Simulation summary

Compound	Space group	Functional	Remark	Energy relative to the Pmmn structure [meV/atom]
CsNa2As	R3m	rSCAN	doubtful: it includes the strain energy of another functional's geometry	23.66
LiTlO	C2/m	RPA@r2SCAN	-	59.27